Formula, Case, Method, Calculated VBM–CBM gap [eV], lab value
ZnO, (0001) in-plane biaxial strain of -1.5%, GW (G₀W₀@PBE), 2.02, unstrained ZnO (P63mc): band gap = 3.37 eV (300 K)